hexagonal GaN, Rh in an interstitial position (Rh_i), charge +2, spin 1/2, about Cs symmetry, nucleus: Ga with 4 N at 1.82 to 2.11 Å and 1 Rh at 2.30 Å, 2.3 Å from the atom with the most spin, mean of 2 alike
functional: HSE06
remark: the isotropic part lacks core polarization
isotropic hf interaction constant a of ⁶⁹Ga: -44.4 MHz
anisotropic part (A∥ − a_iso)/2 of the ⁶⁹Ga hyperfine interaction: 2.63 MHz